{"formula": "Hf3Sc5In", "sg": "Imm2, No. 44", "xc": "r²SCAN+SOC", "remark": "doubtful: it includes the strain energy of another functional's geometry", "Sc8In–Hf8In mixing energy (I4/mmm endmembers as reference) [meV/atom]": 49.97}